{"formula": "α-Al2O3", "sg": "No. 167", "case": "Cl-C pair (Cl_O–C_O), q = +1", "xc": "r²SCAN", "q_Bader(Al) for one atom 3.7 Å from the defect center [e]": 2.49, "q_Bader(O) for one atom 3.7 Å from the defect center [e]": -1.66, "q_Bader(O) for one atom 3.9 Å from the defect center [e]": -1.67, "q_Bader(O) for one atom 4.0 Å from the defect center [e]": -1.67, "q_Bader(O) for one atom 4.5 Å from the defect center [e]": -1.67}
{"formula": "one Al atom on a free-standing trigonal-prismatic (1H) NbS2 monolayer missing one S atom from its upper face", "case": "initial adsorption site, atom arriving from below", "xc": "rev-vdW-DF2", "Bader effective charge of Al, positive for electron loss [e]": 1.24, "site-projected moment of Al (Hirshfeld scheme) [μB]": 0.00, "total spin moment of the cell [μB]": 0, "distance of closest approach between Al and S atoms [angstrom]": 2.44, "distance of closest approach between Al and Nb atoms [angstrom]": 3.12}
{"formula": "bare NiAl(110)", "case": "surface Al atom (bonded to 6 Ni and 2 Al, and to Cl of the adsorbate; 0.2 Å above the adsorbate-free surface's top heavy atom; one of 4 alike) beside intact adsorbed WCl5, coverage 1.08 per nm²", "xc": "r²SCAN on r²SCAN+rVV10 geometries", "ground-state Bader charge of Al [e]": 1.77}
{"formula": "bare RuAl(110)", "case": "surface Al atom (bonded to 6 Ru and 4 Al, and to Mg of the adsorbate; 0.1 Å below the adsorbate-free surface's top heavy atom) beside reacted MgCp2 (split into C5H5Mg (on Al and Ru) and C5H5 (on Ru)), coverage 1.00 per nm²", "xc": "r²SCAN on r²SCAN+rVV10 geometries", "remark": "other products may be lower", "ground-state Bader charge of Al [e]": 1.64, "net Bader charge of the core-ionized aluminum atom, core-hole charge included [e]": 0.16}
{"formula": "hydroxylated monoclinic HfO2(-111), with 2.3 terminal OH and 2.3 bridging OH per nm²", "case": "Al atom (bonded to 2 C and Cl, and to O of the surface) of intact adsorbed AlMe2Cl, coverage 0.76 per nm²", "xc": "r²SCAN on r²SCAN+rVV10 geometries", "ground-state Bader charge of Al [e]": 2.35, "net Bader charge of the core-ionized aluminum atom, core-hole charge included [e]": 2.50, "adsorbate's uptake of Bader electrons in response to core ionisation (overstates the charge transfer)": 0.21}
{"formula": "α-quartz SiO2(0001) with 9.7 geminal silanols per nm²", "case": "Al atom (bonded to 2 C and Cl, and to O of the surface) of intact adsorbed AlMe2Cl, coverage 0.70 per nm²", "xc": "r²SCAN on r²SCAN+rVV10 geometries", "ground-state Bader charge of Al [e]": 2.33, "net Bader charge of the core-ionized aluminum atom, core-hole charge included [e]": 2.46, "adsorbate's uptake of Bader electrons in response to core ionisation (overstates the charge transfer)": 0.13}
{"formula": "wurtzite AlN", "sg": "No. 186", "case": "vacancy-B pair (Vac_N–B_Al), charge +3, atom: Al with 4 N at 1.82 to 2.21 Å and 2 Al at 2.64 Å, 2.6 Å from the defect", "xc": "r²SCAN", "ground-state Bader charge of Al [e]": 2.37, "Δq_Bader(Al) relative to the pristine bulk [e]": -0.03}
{"formula": "Ta4N3", "sg": "I4/mmm", "case": "Al migration by the interstitial mechanism, an ordered alloy", "xc": "r²SCAN", "Bader charge on Al at the saddle point [e]": 0.89, "Al magnetic moment at the saddle point [μB]": 0.0, "defect relaxation volume in the saddle-point configuration [Å³]": 21.0, "shortest Al–Ta separation in the transition-state geometry [angstrom]": 2.36, "shortest Al–N separation in the transition-state geometry [angstrom]": 2.83}
{"formula": "H–Si(100)(2×1) with one Si–H bond per dimer atom", "case": "Al atom (in C2H6Al; bonded to 2 C, and to Si of the surface) of reacted AlHMe2 (inserted into a surface Si-Si bond), adsorbed at a surface density of 0.85 × 10¹⁴ per cm²", "xc": "r²SCAN on r²SCAN+rVV10 geometries", "remark": "other products may be lower", "ground-state Bader charge of Al [e]": 2.14, "net Bader charge of the core-ionized aluminum atom, core-hole charge included [e]": 1.52, "adsorbate's uptake of Bader electrons in response to core ionisation (overstates the charge transfer)": 1.09}
{"formula": "added Al atom in a-Ti47N33O20", "case": "initially placed in the largest voids and relaxed, averaged over sites", "xc": "r²SCAN", "remark": "a learned potential made the glass", "Bader charge of Al at rest [e]": 2.30, "V_B(Al), relaxed site [Å³]": 4.6, "magnetic moment of Al at its equilibrium site [μB]": 0.0, "d_NN of Al at its relaxed site [angstrom]": 1.82}
{"formula": "low-density amorphous SiO2 with a single Al interstitial", "case": "q = 0, mean over supercells", "xc": "r²SCAN", "remark": "the glass is a bond-switching model", "Al Bader charge, initial configuration of migration [e]": 2.59, "net magnetic moment (spin) before the hop [μB]": 1, "NN distance of Al (initial state, IS, of the migration path) [angstrom]": 1.69, "distortion energy of the amorphous matrix in the initial state of migration [eV]": 11.66}
{"formula": "added Al atom in a-Al3O3N", "case": "in the +3 charge state, mean over the most stable site of each cell", "xc": "r²SCAN", "remark": "a learned potential made the glass", "Bader effective charge of Al, positive for electron loss [e]": 2.55, "total spin moment of the cell [μB]": 0}